Calculated properties

| compound | system | method | remark | E_seg at the most stable site vs. the same site type in bulk NiAl (negative if bound) [eV] |
|---|---|---|---|---|
| Mn substituting for Ni at the Σ3 (112)[1-10] symmetric tilt grain boundary in CsCl-type NiAl | 1.24 solute atoms per nm² | GGA-PBEsol | not checked against measurements | -0.23 |